Compound	Functional	Result
CH on Se's site in free-standing monolayer 2H-WSe2	dielectric-dependent range-separated hybrid r2SCAN	most stable charge with Fermi level in mid gap -1 e; highest stable charge 0.00 e; lowest stable charge -1 e
O on S's site beside O on S's site in the same plane in free-standing monolayer 2H-MoS2	r2SCAN+rVV10	most stable charge with Fermi level in mid gap 0.00 e